A film with its surfaces parallel to the (100) planes of Bi₃La (film thickness ca. 9 Å, Miller indices {110} referred to the underlying tetragonal lattice) was studied in LDA, where its near-Fermi-level density of states (DOS, window half-width ≈ 0.2 eV) equals 0.647 states/eV per atom.

Within LDA, the Sn₄CuAuPd₂ (11-20) surface (P-3m1, trigonal) (10.3 Å thick layer) is found to have a WF of 4.7 eV.

Within PBEsol, a neutral Co-on-Au antisite (8-fold site) in CoPdAu2In (P3m1) (30-atom cell) is found to have a near-Fermi-level density of states (DOS, window half-width ≈ 0.4 eV) of 1.028 states/eV per atom, a near-E_F spin polarization of -6.91 %, a total spin magnetic moment of the cell of 1.395 Bohr magnetons and a maximum local spin moment of 1.896 Bohr magnetons.

the AlAu₅Mg₄ (101) surface (P4/mmm, tetragonal) (12.7 Å thick layer) was studied in HSE06 (remark: doubtful: it includes the strain energy of another functional's geometry), where its surface energy equals 1.1 J/m².